r2SCAN predicts that Ni₄SnBiSb₂ (space group Pmm2) (2/2 SL) has a DOS near E_F (about ±0.4 eV) of 0.517 states/eV per atom.
AM05 gives MnGaB (space group C2/m) a DOS near E_F (about ±0.4 eV) of 0.434 states/eV per atom.
AM05 predicts that HfFe₂Al (space group Fm-3m) has a DOS near E_F (about ±0.4 eV) of 1.016 states/eV per atom, a spin polarization near the Fermi level of -48.08 % and a maximum spin magnetic moment on a single atom of 0.513 μB.
HSE12s gives Mg₂RuAg (space group P4/mmm) a DOS near E_F (about ±0.4 eV) of 0.345 states/eV per atom, a G_Hill of 56.32 GPa, a polycrystalline Young's modulus (Hill) of 142.3 GPa, a c11 of 169.9 GPa, a c12 of 59.22 GPa and a c13 of 73.96 GPa.
v2-sregTM predicts that Hf4In (space group Immm) has a DOS near E_F (about ±0.4 eV) of 0.990 states/eV per atom.
LDA predicts that Y₂RuZnC (space group P4/mmm) has a DOS near E_F (about ±0.4 eV) of 0.401 states/eV per atom.
HSE06 gives HfPd₂Cu (space group P4/mmm) a DOS near E_F (about ±0.4 eV) of 0.555 states/eV per atom.
optB88-vdW gives Zr₄CoPt (space group I422) a DOS near E_F (about ±0.4 eV) of 1.278 states/eV per atom.
SCAN gives TaIrRhZn (space group I-4m2) a DOS near E_F (about ±0.4 eV) of 0.279 states/eV per atom.
SCAN gives SrIrRhB2 (space group F222) (1 + 1 superlattice) a DOS near E_F (about ±0.4 eV) of 0.199 states/eV per atom.
r2SCAN predicts that FeRuPt (space group I4mm) (remark: not the ground state; doubtful) has a DOS near E_F (about ±0.4 eV) of 1.003 states/eV per atom, a spin polarization near the Fermi level of 1.14 % and a maximum spin magnetic moment on a single atom of 3.031 μB.
PBEsol gives ZrCrV₄C₂ (space group Amm2) (1/1 SL) a DOS near E_F (about ±0.4 eV) of 0.735 states/eV per atom.
r2SCAN gives rutile NbO₂ a DOS near E_F (about ±0.4 eV) of 0.433 states/eV per atom.
r2SCAN gives Ta₄ReWMnCr (space group Pmm2) (1/1 SL) a DOS near E_F (about ±0.4 eV) of 0.570 states/eV per atom.
MGGAC gives CoAgPtNiAl₄ (space group Pmmm) (1/1 SL) a DOS near E_F (about ±0.4 eV) of 0.293 states/eV per atom, a spin polarization near the Fermi level of -15.12 % and a maximum spin magnetic moment on a single atom of 1.279 μB.
TM predicts that CaRhO (space group P4₂/mmc) has a DOS near E_F (about ±0.4 eV) of 0.670 states/eV per atom.
MS2 predicts that Sc₂C (space group P-3m1) has a DOS near E_F (about ±0.4 eV) of 0.735 states/eV per atom.
PBEsol predicts that ordered Zr₀.₅Ti₀.₅Ni₂ (space group Cmmm) has a DOS near E_F (about ±0.4 eV) of 0.905 states/eV per atom.
PBEsol predicts that TaTiCo₂Pt₂Al₂ (space group P2/m) (2/2 SL) has a DOS near E_F (about ±0.4 eV) of 0.756 states/eV per atom.
HISS predicts that TiRhCu2Ni2 (space group Imm2) (1 + 1 superlattice) (remark: doubtful: the average over energy may be far from the value at the Fermi level itself, and can even change the other way) has a DOS near E_F (about ±0.4 eV) of 0.443 states/eV per atom.
r2SCAN predicts that FeNiZn₄Ag₂ (space group P4/mmm) has a DOS near E_F (about ±0.4 eV) of 0.430 states/eV per atom, a spin polarization near the Fermi level of -20.71 % and a maximum spin magnetic moment on a single atom of 2.659 μB.
PBEsol predicts that Ru2NiAl (space group Fm-3m) has a DOS near E_F (about ±0.4 eV) of 1.061 states/eV per atom.
r2SCAN-L gives Nb2Ti2MoWCo2 (space group P4mm) (1 + 1 superlattice) a DOS near E_F (about ±0.4 eV) of 0.905 states/eV per atom.
OFR2 predicts that SrRh₂B₂ (space group Fddd) has a DOS near E_F (about ±0.4 eV) of 0.242 states/eV per atom.